DFT results

ordered Ga0.5In0.5P0.5Sb0.5 (11-20) (No. 160), 4.2 Å thick film by PBE => ionization potential 5.05 eV
α-magnesium dihydride (100) (No. 136), 6.8 Å thick film by HSE06@PBE => ionization potential 6.70 eV
TiSn2S3Se3 (No. 146), 2D sheet, number of layers: 3 by r²SCAN+D3(BJ) (remark: doubtful) => ionization potential 6.36 eV
ordered Hf0.5Ti0.5O2 (100) (No. 119), 7.8 Å thick film by HSE03 => ionization potential 7.76 eV
ordered Ga0.5Al0.5N, (11-20) slab, thickness ~8 Å, B replacing the outermost Ga atoms by PBEsol => ionization potential 5.37 eV
zinc-blende BP (F-43m), (110) surface, 11.3 Å film by vdW-DF-C09 => ionization potential 5.51 eV
Sb2S3 (antimony(III) sulfide) (No. 62), 2D sheet, 1-layer slab by LDA => ionization potential 5.42 eV
zinc-blende Sn0.5Ge0.5 (110), 11.0 Å film with H-terminated surfaces by optB88-vdW => ionization potential 4.70 eV